formula & symmetry & functional & atomic volume [Å3/atom] \\
\hline
BaIn2Al2 & I4/mmm & DFT-r2SCAN & 27 \\
ordered Hf0.5Ti2.5C2 & Cm, monoclinic & DFT-r2SCAN & 13 \\
Pu2Ir2Zn & Immm & DFT-r2SCAN & 20 \\
CrWO4 & Cmmm & DFT-r2SCAN & 10 \\
Cu6SnMoS8 & F-43m & DFT-r2SCAN & 20 \\
Ga2PbTe4 & Cccm, orthorhombic & r2SCAN+rVV10 & 32 \\
chalcopyrite P2SiZn & - & DFT-r2SCAN & 19 \\
Ba7In3O2 & Cmmm, orthorhombic & rev-vdW-DF2 & 33 \\
Al2FeMn & P4/mmm, tetragonal & DFT-r2SCAN & 13 \\
AlCuGeSe4 & I-4, tetragonal & r2SCANh & 23 \\
Cu2SSe2Zr & C2/m, monoclinic & DFT-r2SCAN & 21 \\
O9ScTa3 & P2_1/m, monoclinic & DFT-r2SCAN & 12 \\